Computed values

Formula  Symmetry  Theory  Volume [Å3/atom]
Al₃BN₂P₂  Pm  PET-OMat-S (machine-learned potential)  13.4
Sn₂Si₂CGe₃  Pmm2  PET-OMat-S (machine-learned potential)  21.9